thiospinel CuIr₂S₄ by r2SCAN => total magnetic moment per atom 0.00 μB/atom
Cr₂GeO₆ in P4₂/mnm by r2SCAN => total magnetic moment per atom 0.44 μB/atom